Simulation summary

compound & case & theory & remark & mean phonon scattering rate at 2 THz due solely to defect-induced IFC changes [ns⁻¹] & mean phonon scattering rate at 3 THz due solely to defect-induced IFC changes [ns⁻¹] & mean phonon scattering rate at 4 THz due solely to defect-induced IFC changes [ns⁻¹] & mean phonon scattering rate at 6 THz due solely to defect-induced IFC changes [ns⁻¹] & mean phonon scattering rate at 8 THz due solely to defect-induced IFC changes [ns⁻¹] & mean phonon scattering rate at 12 THz due solely to defect-induced IFC changes [ns⁻¹] \\
\hline
4H-SiC & point defect Cl$_{C}$, 4H polytype, hexagonal (h) C site, charge +3, no free-carrier scattering, 1e20 defects/cm³ & HSE06 (partly with r2SCAN force constants) + T-matrix and Boltzmann transport & the same calculation in r2SCAN missed its lab check on dopants that give free carriers; the defect's scattering is probably a little low; from a small supercell, whose images affect the defect strongly & 0.14 & 0.74 & 2.6 & 26 & 160 & 92 \\